Calculated properties

## intermetallic Ca2LaZn2 (space group Cmcm)
r²SCAN results
imaginary part of the interband dielectric function at 0.5 eV: 98
imaginary part of the interband dielectric function at 0.75 eV: 53
imaginary part of the interband dielectric function at 1 eV: 40
imaginary part of the interband dielectric function at 1.25 eV: 30
imaginary part of the interband dielectric function at 1.5 eV: 19
imaginary part of the interband dielectric function at 2 eV: 13

## lead iron fluoride (Pb7Fe7F34) (space group P-1)
r2SCAN+U results
theoretical bandgap energy: 0.97 eV

## Ti5MnAl2 (space group I4/mmm)
r²SCAN results
shear modulus G: 51.5 GPa
tensile modulus: 132 GPa
Poisson's ratio (μ): 0.28
calculated density: 4.58 g/cm³
bulk modulus B: 98.6 GPa
universal anisotropy index A^U: 0.35

## InY6Si2Te3 (space group C2/m)
r2SCAN+rVV10 results
plasma energy ħω_p: 2.00 eV
Fermi velocity v_F (rms): 3.65 ×10⁵ m/s
product of resistivity and mean free path: 47.3 ×10⁻¹⁶ Ω m²
smallest intraband plasma frequency: 1.49 eV
highest plasma frequency ω_p in any direction: 2.39 eV
ρ_0λ along the best axis: 33.3 ×10⁻¹⁶ Ω m²